Simulation summary

crystal	case	theory	remark	result
3C-SiC	substitutional Rh impurity at the Si site (Rh$_\text{Si}$)	HSE06	a lower state may be missing	FWHM at 300 K of the luminescence from hole capture by a centre of charge 0 0.38 eV
cation-codoped polar orthorhombic HfO$_2$ containing La (12.5% of cation sites) and W (6.25% of cation sites)	stress-free, one quasi-random Hf26La4W2O64 cell, single domain, axis 1 the long one and 3 along the polarization as counted from fluorite	r2SCAN+rVV10	not checked against measurements	piezoelectric stress constant e33 -1.80 C/m²; piezoelectric stress constant e31 -2.23 C/m²; piezoelectric stress constant e32 -1.37 C/m²; piezoelectric stress constant e15 -0.28 C/m²; piezoelectric stress constant e24 0.52 C/m²